Computed values

An atomically thin sheet of hafnium tantalum vanadium sulfide (HfTaV2S8) (#10) (2L) was studied in rev-vdW-DF2, where its density of electronic states g(E) within roughly 0.2 eV on either side of the Fermi level equals 0.516 states/eV per atom, its spin polarization ratio near the Fermi energy equals 45.48 % and its highest spin magnetic moment among all atomic sites equals 1.070 μB.
Within DFT-HSE06, the (001) surface of SrGaP (Pnma) (8.7 Å film) is found to have a calculated E_gap of 0.00 eV.
Within MACE-MPA-0 (machine-learned potential), Si substituting for Bi in Bi4Ge3O12 (I-43d) (1 in 8) is found to have an energy of substitution of -0.93 eV.
The (1 0 1) surface of rubidium cobalt selenide (RbCo2Se2) (#139) (3.7 Å thin film) was studied in DFT-HSE06 (remark: doubtful: it includes the strain energy of another functional's geometry), where its E_surf equals 0.25 J/m^2.
Within DFT-r2SCAN, an Ag-on-Pt substitution (AgPt) in lanthanum platinum arsenide (LaPtAs) (#194) (1 in every 8 substituted) is found to have a unit-cell parameter a of 4.376 Å, a lattice parameter c of 8.234 Å, a ⟨d_NN⟩ (dopant site, 3-fold coordination) of 2.560 Å and a change in average atomic volume of 0.833 %.
Within DFT-HSE06, a neutral Cd antisite on the Mg site (CdMg) (4-fold site) in ordered Mg1.5Cd0.5SnO4 (#44) (28-atom simulation cell) is found to have a calculated maximum gap around the Fermi energy of 3.576 eV and a calculated HOMO-LUMO gap of 3.576 eV.
Within DFT-PBEsol, a Hg-on-Zn substitution (HgZn) (site 6 of 8) in ordered ZnS0.625Te0.375 (#156) (1 in every 32 substituted) is found to have a calculated HOMO-LUMO gap of 0.071 eV.
A (100)-oriented slab of lutetium iron germanide (LuFe4Ge2) (roughly 10 Å in thickness, outermost Ge sites occupied by Sn) was studied in DFT-PBEsol, where its magnetization M equals 0.66 μB per atom.
A neutral N interstitial in Rh2NiAl (P4/mmm) (32-atom cell, from the pure elements) was studied in PET-OMat-S (machine-learned potential), where its defect formation enthalpy ΔH_f equals 1.15 eV.
Within DFT-HSE06, the (1 0 1) surface of scandium antimonide (Sc2Sb) (#129) (11.0 Å thin film) is found to have a density of electronic states g(E) within roughly 0.2 eV on either side of the Fermi level of 0.754 states/eV per atom.
Within SCAN+rVV10, the (1 1 0) surface of Ca-Ir-Sn compound CaIr2Sn2 (#129) (8.7 Å thin film) is found to have a density of electronic states g(E) within roughly 0.2 eV on either side of the Fermi level of 0.540 states/eV per atom.
The (10-10) surface of Nb-V compound NbV2 (#194) (4.4 Å thin film) was studied in HSE12s (remark: doubtful: it includes the strain energy of another functional's geometry), where its E_surf equals 2.97 J/m^2.
Within DFT-r2SCAN, a Ti-on-Zr substitution (TiZr) in zirconium indium antimonide (ZrInSb2) (#38) (1 in every 6 substituted) is found to have a unit-cell parameter a of 4.314 Å, a lattice parameter b of 4.019 Å, a lattice parameter c of 11.47 Å, a ⟨d_NN⟩ (dopant site, 9-fold coordination) of 3.054 Å and a change in average atomic volume of -1.000 %.
Within DFT-r2SCAN, the Ca-Pd-In compound Ca2PdIn (#123) is found to have a unit-cell parameter a of 3.600 Å and a lattice parameter c of 7.639 Å.
An Al-on-Ga substitution (AlGa) in GaTa4Te4Se4 (#216) (1 in every 4 substituted) was studied in DFT-r2SCAN, where its density of electronic states g(E) within roughly 0.4 eV on either side of the Fermi level equals 0.586 states/eV per atom.
The neutral Ru vacancy (VRu) in Cr-Ru compound Cr2Ru (#227) (Cr-rich case, periodic cell with 24 atoms) was studied in DFT-HSE06 (remark: doubtful: it includes the strain energy of another functional's geometry), where its defect formation enthalpy ΔH_f equals 6.15 eV.